Simulation summary

alpha-quartz silicon(IV) oxide, S_O–Al_Si, charge +2, spin 1/2, about C1 symmetry, nucleus: S with 1 O at 1.58 Å and 1 Si at 2.35 Å, part of the defect and with the most spin | HSE (remark: the isotropic part lacks core polarization) | ³³S principal hyperfine coupling constant of smallest magnitude: -42.3 MHz | principal component of A(³³S) with the second-largest magnitude: -48.5 MHz | ³³S principal hyperfine coupling constant of largest magnitude: 197 MHz
amorphous In-Ga-Zn oxide (In:Ga:Zn = 1:4:1), metal atom (of those within 4 Å) whose 1s level changes most at an O vacancy (charge +2) | LAK on r2SCAN geometries (remark: such values missed their lab check, which had only other elements; a learned potential made the glass; some sites include a lasting rearrangement of the glass) | site-averaged magnitude of C_Q for ¹¹⁵In (5 sites with In in that position): 280 MHz | min. absolute ¹¹⁵In QCC (C_Q, 5 In sites): 169 MHz | unsigned quadrupolar coupling C_Q of the ¹¹⁵In nucleus, greatest value among 5 sites where the species is In: 344 MHz | 1σ width of the distribution of indium-115 quadrupolar coupling (C_Q) magnitudes over 5 In sites: 67 MHz
a-In–Ga–Zn–O with cation ratio In:Ga:Zn = 3:1:2, O atom (neighbours Zn at 1.95 Å (which has 4 O), In at 2.06 Å (6 O), In at 2.08 Å (5 O)), undefected host, quenched structure no. 7, broadening width 1 eV, energies corrected to reproduce the experimental peak in ZnO | r2SCAN with half a core hole (remark: such values missed their lab check; a learned potential made the glass) | O K-edge absorption onset at a cross section of 0.25 Mb: 531.05 eV | intensity-weighted mean energy of the O K-edge absorption (528–548 eV): 538.64 eV | 1st peak energy in O K-XANES (of 4 peaks): 533.0 eV | hν at the 2nd of 4 O K-edge absorption maxima: 534.5 eV | O K-edge XANES peak position (peak 3 of 4): 537.7 eV | O K-edge XANES peak energy (peak 4 of 4): 540.4 eV
θ-TaN(0001), with a full layer of NH in the places of the next N, Si atom (in C3H9Si; bonded to 3 C, and to N of the surface) of the adsorbed product of the step N-H* + SiMe3(NMe2) → N-SiMe3* + HNMe2, coverage 1.12 per nm² | r2SCAN on r2SCAN+rVV10 geometries (remark: an idealized termination; the program warned about the relaxation's electronic state; the product may have lower forms) | Bader charge on Si in the ground state: 2.85 e
*N2H4 → *NH2NH + *H on Mo(321) predosed with bromine to 6.3 atoms nm⁻², surface cell area 1.11 nm² | harmonic transition-state theory on optB88-vdW//rev-vdW-DF2 (remark: the same calculation in rev-vdW-DF2 missed its lab check on clean surfaces' barriers; the barrier may be too high, as the path starts above the reactants' lowest state) | base-10 logarithm of the forward reaction rate constant in s⁻¹ at 200 °C: 6.4 | base-10 logarithm of the forward reaction rate constant in s⁻¹ at 300 °C: 7.5 | base-10 logarithm of the forward reaction rate constant in s⁻¹ at 400 °C: 8.3 | common logarithm of the rate constant of the back reaction in s⁻¹ per site, at 300 °C and unit coverages: -0.2
bilayer of BiTeI (I-Bi-Te from the bottom) on BiTeI (Te-Bi-I from the bottom) sliding from AbC AcB to AbC BaC stacking, sites labeled bottom to top, uppercase for anions and lowercase for cations | LDA (remark: not checked against measurements) | FK-model line energy of a shear stacking boundary: 0.468 eV/nm | Frenkel-Kontorova tensile soliton energy: 0.786 eV/nm | FK-model width of a tensile domain boundary: 4.87 nm
GaAs (gallium monoarsenide), Ta_i center, net magnetization 2 μB (q = +1), 1 μB (q = 0) | DD-r2SCAN (remark: such values missed their lab check) | vertical optical ionization energy, electron to the conduction band, initial charge state 0: 0.28 eV | vertical photoluminescence energy for hole capture at charge 0: 1.07 eV
unterminated 4H-SiC(11-20) surface, Cl atom (bonded to Si of the surface) of reacted SiCl4 (split into Cl3Si (on C and Si) and Cl (on Si)), θ = 0.93 nm⁻² | r2SCAN ΔSCF on r2SCAN+rVV10 geometries (remark: its lab check passed, but had no case like this; other products may be lower) | Cl 2p3/2 binding energy (referenced to the vacuum level of the adsorbate-free surface, calibrated to one measured line): 204.22 eV
magnesium replacing one silicon atom 0.5 Å beneath the C54-phase TiSi2(131) surface terminated by silicon and titanium, shortest axis a, longest axis c | rev-vdW-DF2 | perpendicular height of magnesium measured from the outermost atoms of the clean surface: -0.11 Å | Δr(Mg) relative to the lattice site: 0.48 Å | closest magnesium–silicon contact distance: 2.59 Å | closest magnesium–titanium contact distance: 2.81 Å | atoms-in-molecules (AIM) charge of magnesium: 1.40 e | Δr_max (host atoms): 0.32 Å
otherwise clean Si(001)-2×1 at ε∥ = +3.0%, reaction SiH2Cl* → SiH2* + Cl* (decomposition of an adsorbed fragment; the group's Cl moves to a surface Si atom that is three or more bonds from its site, and its Si atom bonds to a surface Si atom that is two bonds from its site) at the two atoms of one dimer (Si-SiH2Cl and Si-Cl), 2.51 nm² surface cell | rev-vdW-DF2//r2SCAN+rVV10 (remark: r2SCAN+rVV10 missed its lab check on barriers; a bare dimer is flat rather than buckled in some state; on this stretched face a flat dimer may be lower; the path was followed in a higher electronic state; the reference surface relaxed to a lower form) | E_a: 0.69 eV
gas-phase dissociative ionization e⁻ + AlMe2(NHtBu) → AlMe2⁺ + NHtBu + 2 e⁻ | CCSD(T)//ωB97X-D3(BJ) (remark: not checked against measurements) | thermodynamic energy threshold E_thr at 0 K: 10.61 eV
β-Si3N4(0001) with respective NH2 and NH surface densities of 6.0 and 6.0 nm⁻², reaction N-H* + SiMe2Cl2 → N-SiMe2Cl* + HCl (first ligand exchange), 1.50 nm² supercell | r2SCAN+rVV10 | vacuum-aligned highest occupied eigenvalue of the initial slab: -4.24 eV | pre-reaction slab LUMO (vs. vacuum): -0.54 eV
a shorted capacitor of wurtzite Al0.67Sc0.33N (0001) between Pt(111) electrodes, 8 cation planes thick, ordered alloy with zigzag chains of the rarer cation, fcc Pt strained to fit the film, single domain, with 1/3 F added for each outermost cation at its top interface | r2SCAN+rVV10 (remark: not checked against measurements; an interface reacted) | up-minus-down polarization difference in n-type SBH, averaged over both electrodes: -0.79 eV | energy difference between polarization states (up minus down): -0.17 J/m^2 | V_TE at which both polarities are equally favorable in energy (first-order estimate): 0.08 V
wurtzite AlN (space group P63mc), Ni on Al's site, charge -1, spin 1, about Cs symmetry, nucleus: Ni with 4 N at 2.01 to 2.03 Å, part of the defect and with the most spin | DD-PBE0 on HSE06 geometries (remark: transition-metal guests' couplings missed their lab check; the orbital term is left out, and may be large) | ⁶¹Ni anisotropic hyperfine interaction constant b (A_∥ = a + 2b): 12.0 MHz
elementary reaction AlCpCl2* → AlCl2* + (Cp)* at the Al/Ir-terminated (110) face of IrAl | optB88-vdW//rev-vdW-DF2 (remark: the same calculation in rev-vdW-DF2 missed its lab check; an adsorbate's ring lies on the surface, and has nearly left its metal) | activation barrier relative to the adsorbed reactant: 0.81 eV
orthorhombic tritantalum pentanitride, Re_Ta center, 8f position, CN = 6 (N), average neighbour distance 2.09 Å | r²SCAN (remark: this charge state isn't settled) | Bader charge of the Re atom in charge state -1: 1.99 e | Bader charge of the Re atom in charge state -2: 1.78 e
amorphous-phase In2O3, O atom (neighbours In at 2.07 Å (which has 5 O), In at 2.15 Å (5 O), In at 2.21 Å (6 O), In at 2.30 Å (6 O)), undefected host, quenched structure no. 5, broadening width 1 eV, energies corrected to reproduce the experimental peak in ZnO | r2SCAN with half a core hole (remark: such values missed their lab check; a learned potential made the glass) | O K-edge absorption onset at a cross section of 0.25 Mb: 531.13 eV | intensity-weighted mean energy of the O K-edge absorption (528–548 eV): 538.57 eV | 1st peak energy in O K-XANES (of 2 peaks): 533.2 eV | hν at the 2nd of 2 O K-edge absorption maxima: 540.5 eV
amorphous HfO2 with 6.7 F atoms/nm², C atom (bonded to 3 H and In; C-In 2.14 Å) of intact adsorbed InMe3, θ = 0.84 nm⁻² | HSE06 ΔSCF on r2SCAN+rVV10 geometries (remark: not checked against measurements; one small patch, and a learned potential made the glass; the surface is metastable, as it has a lower form) | C 1s CLS (ref.: C bonded to 3 H and In in InMe3 gas): -0.48 eV
beta-gallium sesquioxide (space group C2/m, #12), Ti_Ga–Al_Ga, charge 0, spin 1/2, on the Ga site with 6 O at a mean 2.00 Å and the Ga site with 6 O at a mean 2.00 Å, about C1 symmetry, nucleus: Al with 6 O at 1.87 to 2.00 Å, part of the defect, 3.04 Å from the atom with the most spin | r2SCAN on HSE06 geometries | aluminum-27 nuclear quadrupole coupling eQV_zz/h: -1.72 MHz | Voronoi spin population of the atom: 0.005 electrons
C-alloyed CaTiO3 perovskite with 1 C on the Ti sublattice per 8 formula units, no residual stress, S.G. P1, a ≤ b ≤ c in the pseudocubic frame, single domain at 0 K under constant strain | GGA-PBEsol (remark: the same calculation in r2SCAN+rVV10 missed its lab check; the cell is polar, so this may be a frozen ferroelectric's response; r2SCAN+rVV10 overestimates undoped CaTiO3's permittivity) | mean zero-frequency dielectric permittivity ε(0): 96.7 | ε_s along a: 80.8 | static permittivity in the b direction: 102 | static dielectric tensor component ε_cc: 108
a regular O atom near the interface of GeO2 on Ge(001), 0.6 Å into the amorphous GeO2 from interface 1, total charge +1, reaction: H in a bond of the channel → H on the interface's O | HSE (remark: one path at one site in one model; an end point may not be fully relaxed; more than one step, with one saddle converged; the path dips below its start; the reactants have a lower arrangement; not checked against measurements) | forward energy barrier: 0.76 eV
amorphous indium-gallium oxide (2:1 In:Ga), In atom (bonded to 5 O; 3.68 Å from the defect) at an O vacancy holding one H (charge +1; as H on metal; the missing O was bonded to 2 In and 1 Ga; nearest metals In at 1.9 Å, Ga at 2.0 Å, In at 2.5 Å, In at 3.4 Å and In at 3.4 Å) | r²SCAN (remark: not checked against measurements; a learned potential made the glass; without the cell's charged background, about 0.2 eV higher per unit of positive charge; with the core hole its sign may differ) | initial-state indium 1s core-electron binding energy minus its mean value in the film without defects: 0.07 eV | initial-state In 1s core-level shift (CLS) from the same atom's binding energy in the pristine structure: 0.06 eV
the first intermediate in the aqueous cleavage of the Si-N bond of Si(NH2)3-NH2 (a cluster model of silicon nitride) by HF2⁻, no further explicit waters, etchant at 1 mol/L, associative path; at this point: adduct | ωB97M-V/SMD//B3LYP-D4 | Si-N Wiberg bond order (bond to the leaving group): 0.76 | intrinsic atomic orbital partial charge on the central silicon atom: 1.76 e | leaving-nitrogen IAO charge: -1.06 e | Wiberg bond order (WBO) of the new silicon–fluorine bond: 0.46
Ge(100)-(2×1):H with one H per dimer Ge atom, recoil ejection of H from the surface, kick 25° from the outward normal at a random open azimuth to the outermost H, which has 1 H-Ge bond to the surface, 1.28 nm² cell at 0 K | r²SCAN (remark: Bader's method divides the host's own bonds unreliably) | pre-recoil average Bader net charge of the germanium atoms bonded to it: 0.28 e